Computed values

compound	symmetry	method	remark	result
Ba3BeN2O	P4/mmm	DFT-PBEsol	without LO-TO splitting	highest zone-center phonon 1183 cm⁻¹
AlO3Sc	R-3	DFT-HSE06	-	theoretical smallest direct gap 6.471 eV
Ga3InP4	P3m1	DFT-r2SCAN	-	lattice constant a 3.919 Å; lattice constant c 12.98 Å; density 4.307 g/cm³; mean distance to the nearest neighbour 2.384 Å
TaTi2Ru	P4/mmm	r2SCAN+rVV10	-	density of states within about 0.2 eV of the Fermi level 0.860 states/eV per atom; mean Fermi velocity 3.915 10⁵ m/s